Calculated properties

formula, symmetry, case, theory, remark, result
Li3AuI4, Amm2, lattice parameters set to Li3AgI4 values, DSH, -, computed direct band gap 4.052 eV
Hf2VS2Se4, Cm, (001) plane strained biaxially by +1%, r2SCAN+D3(BJ), -, V/N 22.9 Å3/atom
Ta2Nb7, C2/m, -, HSE06 hybrid DFT, -, D(E) averaged from about 0.2 eV below to about 0.2 eV above E_F 1.143 states/eV per atom
PbGeAs2O8, C2/m, -, SevenNet-l3i5 (machine-learned potential), -, V/N 14.0 Å3/atom
C7H3F2N, P21/m, P = 6 GPa, HSE06+D3, -, electron effective mass m* 3.44 m_e
Ba2Ag4InSi3, P-4m2, -, MS-B86bl, -, D(E) averaged from about 0.2 eV below to about 0.2 eV above E_F 0.466 states/eV per atom
P4SO6, P21/c, -, rMGGAC, -, electron effective mass m* 1.53 m_e
Fe3PtNi12, P4/mmm, -, r2SCAN+rVV10, -, V/N 11.0 Å3/atom
Y3GaSe2, Immm, -, r2SCAN meta-GGA, -, V/N 24.6 Å3/atom
Pd2Pt13, P-1, -, PET-OMat-S (machine-learned potential), -, formation energy -0.02 eV/atom
In5GaN3As3, Cm, -, MACE-MPA-0 (machine-learned potential), -, Debye temperature derived from elastic moduli 240.4 K
Ni3AgCu2Al2, Pmmm, -, EAM (force field), without LO-TO splitting, highest Γ-point phonon frequency 291 cm-1